Calculations on LiBa2AgH6 (space group P4/mmm) with DFT-HSE06 yield a computed least direct gap of 1.22 eV, a density of 4.89 g/cm³ and an energy above competing phases of 28 meV/atom.

Calculations on CuAl4Sb3Te2 (space group I-4m2) with DD-r²SCANH with spin-orbit coupling yield a computed band gap of 1.5 eV.

Calculations on ThTiBr8 (space group P-43m) with r²SCAN+rVV10 with independent particles and HSE06's gap yield an electronic permittivity by independent particles of 3.20, a Abbe number of 14.9, a spread of the onset of absorption between polarisations of 0.00 eV, a limiting solar efficiency of a film 500 nm thick of 0.4 % and an absorption coefficient at 589 nm of 0.00 per μm.

Calculations on BaLa2Te4 (space group P2/m) with r²SCAN+rVV10 yield a formation energy of -1.9 eV per atom.

With DFT-r2SCAN, we obtain for BaNi2P2 (space group I4/mmm) a density of 5.72 g/cm³, an energy above competing phases of -5 meV/atom, a cohesive energy of 4.51 eV/atom and a states at Fermi level of 0.66 per eV per atom.

Calculations on KBiO2 (space group Cm) with DFT-r2SCAN yield a net magnetic moment of 0.0 μB per atom.

With optB86b-vdW, we obtain for ZrTe3 (space group P21/m) a formation energy of -0.7 eV per atom.

Calculations on KTl(CN)4 (space group I41/a) with DFT-r2SCAN yield a net magnetic moment of 0.0 μB per atom.

With DFT-r2SCAN, we obtain for Li15Cu8Sn6 (space group P-3) a redness a* less yellowness b* of -29.

With DFT-r2SCAN, we obtain for Sr3Sn2N2 (space group P21/m) a formation energy of -0.7 eV per atom.

With DFT-r2SCAN, we obtain for BaPt4Ge12 (space group Im-3) a formation energy of -0.4 eV per atom.

With DFT-r2SCAN, we obtain for OsO2Cl (space group P4/mmm) a net magnetic moment of 0.0 μB per atom.